[r2SCAN] CuPt2Rh in R-3m: V/N = 14 Å³/atom
[r2SCAN+rVV10] Cl12La2Zn3 (0 1 0) in C2/c: VBM depth below vacuum = 7.5 eV
[RPBE] Al8Ca2Fe9 (0001) in R-3m (remark: on the Al side of (0001), next to Ca and Fe): RPBE energy barrier for N2 dissociation from the molecularly adsorbed state = 0.69 eV, RPBE energy of N2 fragments coadsorbed on neighboring sites = -1.96 eV
[r2SCAN] NOSc2 (1 0 5) in I4_1/amd: surface energy σ = 1.8 J/m2
[r2SCAN] IrOsVZn in P4/nmm: ρ_calc = 15.33 g/cm3, decomposition energy ΔE_d (compound minus competing phases) = 1 meV per atom, cohesive energy = 5.71 eV per atom, D(E_F) = 0.15 per eV per atom
[r2SCAN+rVV10] KSr3N6 in P4/nmm: weighted surface energy γ̄ (Wulff shape) = 0.30 J/m2, area fraction of the dominant facet family in the Wulff shape = 53 %, flatness of the equilibrium crystal shape = 2.35, elongation of the equilibrium crystal habit = 1, equilibrium morphology sphericity = 0.75, formation energy ΔE_f for a 5 nm crystallite = -0.558 eV per atom
[r2SCAN] Ni3CuGa6 in P3m1, (11-20) surface, no spin: surface energy σ = 1.2 J/m2
[r2SCAN] Dy2O3 in P3m1: enthalpy of formation = -3.8 eV per atom; vs lab value: Dy2O3 (Ia-3): formation enthalpy = -1863.1 kJ/mol (298 K)
[r2SCAN+rVV10] As2Ca3Se2Sn2 in R-3m: bulk modulus B = 44 GPa
[r2SCAN+rVV10] AlGaNa2O4 in Pc: V/N = 13 Å³/atom
[r2SCAN+rVV10] AsPb2SbSr (01-18) in R3m (remark: may be polar): surface energy σ = 0.5 J/m2
[r2SCAN+rVV10] Ca15Mg6Sb4As2S12 in C2/m, (302) surface: surface energy σ = 0.6 J/m2
[r2SCAN] Ag3MnSn4 in P-3m1: net spin moment = 0.5 Bohr magnetons per atom
[r2SCAN] Ni2SnY5 in I4/mcm: net spin moment = 0.0 Bohr magnetons per atom
[r2SCAN] Cu3NbO6Sr2 (11-20) in P6_3/mcm: surface energy σ = 0.7 J/m2
[r2SCAN] RbMo26Bi4 in P4/mmm: V/N = 19 Å³/atom
[r2SCAN] MgWN2 in P63mc: V/N = 11 Å³/atom
[r2SCAN] Co12InN3Zn3 in R-3m: highest magnetic moment on any atom = 1.52 μ_B, magnetization = 0.82 T, absolute value of the spin polarization at E_F = 54 %, energetic preference for ferromagnetism over the lowest-lying alternative ordering = 19 meV per magnetic atom
[HSE06+D3] NbMo2O8F in Cc: net spin moment = 0.0 Bohr magnetons per atom
[r2SCAN] NbOsSi (0 1 2) in Pnma: surface energy σ = 2.6 J/m2
[LDA] Ge2Nb in Pnma: net spin moment = 0.0 Bohr magnetons per atom
[r2SCAN] AlBiO3 in R-3: electron effective mass m* = 0.99 m_0
[r2SCAN] Ir2SnTeTi2 (2 1 3) in I-42d (remark: may be polar): surface energy σ = 1.8 J/m2
[r2SCAN] K4S21Sc14 (1 0 2) in C2/m: surface energy σ = 0.5 J/m2
[DD-r2SCANH with spin-orbit coupling] In2MgN4Sn in Pc: calculated band-gap energy = 1.8 eV
[r2SCAN] GaSe2 (0 1 0) in P-1 (remark: on (010), nearest to Ga and Se): dissociative adsorption barrier of gas-phase H2 (r2SCAN) = 1.07 eV, dissociative chemisorption energy of H2 with fragments on neighbouring sites at the r²SCAN level = 0.94 eV, DFT-r2SCAN transition-state energy for bond cleavage in H2 = 1.07 eV
[r2SCAN] CeLuSb2 in R-3m (remark: the magnetic order is undecided): highest magnetic moment on any atom = 1.03 μ_B, magnetization = 0.00 T, absolute value of the spin polarization at E_F = 0.00 %, energetic preference for ferromagnetism over the lowest-lying alternative ordering = -2 meV per magnetic atom
[HSE06] LaO4Ta in I4_1/amd: calculated band-gap energy = 6.1 eV
[r2SCAN+rVV10] AsZr2 (1 1 2) in I4/mmm: surface energy σ = 1.6 J/m2
[HSE06] Al13O20 in C2/m: calculated band-gap energy = 0.0 eV
[r2SCAN] NaBaAgSiO4 in I-4: ρ_calc = 5.21 g/cm3, decomposition energy ΔE_d (compound minus competing phases) = 64 meV per atom, cohesive energy = 5.09 eV per atom
[r2SCAN] MgB12H12 in R-3: bulk modulus B = 12 GPa